First-principles data

monoclinic O8SSeTe2 [Cm], +2% biaxial strain parallel to (010) by PET-OMat-S (machine-learned potential) => average volume per atom 17.0 Å3/atom
NaRuF6 [R-3], +1% biaxial strain in the (0001) plane by MS1 => magnetic moment per atom 0.38 μ_B/atom
W2Co3Al [Cmmm], -2.4% biaxial strain in the (001) plane by hybrid DFT (HSE06) => theoretical band-gap energy 0.00 eV
CaYSn2 [P4/mmm] by MACE-MPA-0 (machine-learned potential) => bulk modulus B 46 GPa